According to hybrid DFT (HSE06), a normal As-As bond with 2 extra H atoms near the Al2O3/GaAs(001) interface with As termination (depth 1.0 Å in the GaAs, upper As-terminated (001) face against Al2O3, interface 1) (remark: one site in one model; the passivant doesn't stay bonded at the defect; the defect moves or rebonds away from this site; its depth differs with its charge) has a net spin moment (charge state +2) of 0.00 μB. At the hybrid DFT (HSE06) level, a-Y2O3/a-SiO2 interface with a nearby oxygen vacancy (4-coordinated site (all Y) in amorphous Y2O3, 2.7 Å away from interface 1) (remark: one site in one model) shows a net spin moment (charge state -1) of 1 μB, a shortest distance across the vacancy, Y-Y (charge state -1) of 3.60 Å and a largest Hirshfeld spin of one atom, on Y (charge state -1) of 0.22 μB. According to hybrid DFT (HSE06), near-interface H interstitial in Si3N4/Si(111) (2.4 Å into the Si from interface 2, bonded to 1 Si at charge +1, bonded to 1 Si at charge -1) (remark: one site in one model) has a net spin moment (charge state -1) of 0.00 μB, a length of the H atom's shortest bond, to Si (charge state -1) of 1.648 Å and an intrinsic atomic orbital (IAO) charge of the H atom (charge state -1) of -0.23 e. According to hybrid DFT (HSE06), In replacing Hf near the interface of an amorphous HfO2 layer on amorphous In3GaZn2O8 (7-coordinated site (all O) in amorphous HfO2, 2.1 Å away from interface 2) (remark: one site in one model) has a net spin moment (charge state -1) of 0.00 μB, a length of the In atom's shortest bond, to O (charge state -1) of 2.129 Å and an intrinsic atomic orbital (IAO) charge of the In atom (charge state -1) of 1.17 e. According to hybrid DFT (HSE06), Y_Mo–H_ad complex in free-standing monolayer 2H-MoS2 (remark: the same atoms are lower as another defect; the spin is unsure; may be a broken-symmetry spin state; such sites, shapes and spins missed their lab check) has a net spin moment (charge +1) of 1 μB and a net spin moment (charge 0) of 0.0 μB. At the hybrid DFT (HSE06) level, an As vacancy near the interface of Al2O3 on As-terminated In0.5Ga0.5As(001) (3.8 Å into the In0.5Ga0.5As from interface 1, the upper As-terminated (001) face of In0.5Ga0.5As against Al2O3, at a site bonded to 2 Ga + 2 In) (remark: one site in one model) shows a net spin moment (charge state +1) of 0.00 μB and a shortest distance across the vacancy, In-In (charge state +1) of 3.34 Å. At the hybrid DFT (HSE06) level, N on O's site with added H near the interface of amorphous Al2O3 on bixbyite In2O3(001) (2.5 Å into the bixbyite In2O3 from interface 1) (remark: one site in one model; the passivant doesn't stay bonded at the defect; its depth differs with its charge) shows a net spin moment (charge state +6) of 0.00 μB. At the hybrid DFT (HSE06) level, a near-interface V_Si in the HfO2/SiO2/Si(110) gate stack (6.5 Å into the Si from interface 4, the lower (110) face of Si against SiO2, at a site bonded to 4 Si) (remark: one site in one model) shows a net spin moment (charge state -1) of 1 μB, a shortest distance across the vacancy, Si-Si (charge state -1) of 2.71 Å and a largest Hirshfeld spin of one atom, on Si (charge state -1) of 0.27 μB. According to hybrid DFT (HSE06), C dangling-bond defect with three C back-bonds near the SiO2/diamond(111) interface (0.9 Å into the diamond from interface 2) (remark: one site in one model) has a net spin moment (charge state 0) of 1 μB, a length of the C atom's shortest bond, to C (charge state 0) of 1.493 Å, an intrinsic atomic orbital (IAO) charge of the C atom (charge state 0) of 0.00 e and a largest Hirshfeld spin of one atom, on C (charge state 0) of 0.61 μB. At the hybrid DFT (HSE06) level, Ru interstitial impurity inside a free-standing trigonal-prismatic (2H) WS2 monolayer (remark: the same atoms are lower as another defect; such sites, shapes and spins missed their lab check) shows a net spin moment (charge -1) of 1 μB, a distance from the Ru atom to its nearest neighbour, W (charge -1) of 2.22 Å and a Bader charge of the Ru atom (charge -1) of 0.11 e. According to hybrid DFT (HSE06), O at a regular Si–Si bond near the interface of SiO2 on Si0.5Ge0.5(001) held at the Si lattice constant by strain (Si0.5Ge0.5 side of interface 1, d = 1.6 Å) (remark: one site in one model) has a net spin moment (charge state 0) of 0.00 μB, a length of the O atom's shortest bond, to Si (charge state 0) of 1.640 Å and an intrinsic atomic orbital (IAO) charge of the O atom (charge state 0) of -0.91 e. At the hybrid DFT (HSE06) level, an O vacancy near the o-Hf0.5Zr0.5O2(100)/a-Al2O3 interface (site bonded to 2 Hf and 2 Zr, 2.8 Å on the orthorhombic Hf0.5Zr0.5O2 side of interface 2) (remark: one site in one model) shows a net spin moment (charge state 0) of 0.00 μB and a shortest distance across the vacancy, Hf-Zr (charge state 0) of 3.38 Å. According to hybrid DFT (HSE06), C at an interstitial site near the interface between (1-100)-oriented 4H-SiC and its SiO2 overlayer (depth 1.1 Å in amorphous SiO2 measured from interface 1, bonds to 1 C and 1 O in the +2 charge state and to 1 O in the -2 state) (remark: one site in one model; its rebonding leaves an atom further out short of a bond) has a net spin moment (charge state -2) of 0.00 μB, a length of the C atom's shortest bond, to O (charge state -2) of 1.131 Å and an intrinsic atomic orbital (IAO) charge of the C atom (charge state -2) of 0.14 e. At the hybrid DFT (HSE06) level, oxygen interstitial near the heterointerface of an amorphous HfO2 film on amorphous InGaZnO4 (inside the amorphous HfO2 film, 5.5 Å off interface 2, +2 state bonded to 2 hafnium and 1 oxygen, -2 state bonded to 3 hafnium) (remark: one site in one model) shows a net spin moment (charge state -2) of 0.00 μB, a length of the O atom's shortest bond, to Hf (charge state -2) of 1.999 Å and an intrinsic atomic orbital (IAO) charge of the O atom (charge state -2) of -0.75 e. At the hybrid DFT (HSE06) level, O-deficient site (V_O) with added S close to the a-SiO2/a-InGaZnO4 interface (d_int = 0.7 Å (in a-InGaZnO4, from interface #2)) (remark: one site in one model) shows a net spin moment (charge state +2) of 0.00 μB, a length of the S atom's shortest bond, to O (charge state +2) of 1.638 Å and an intrinsic atomic orbital (IAO) charge of the S atom (charge state +2) of 0.23 e. According to hybrid DFT (HSE06), N_O with added H near the a-HfO2/a-InGa3Zn2O8 interface (d_int = 2.3 Å (in a-InGa3Zn2O8, from interface #1)) (remark: one site in one model) has a net spin moment (charge state +1) of 1 μB and a largest Hirshfeld spin of one atom, on N (charge state +1) of 0.61 μB.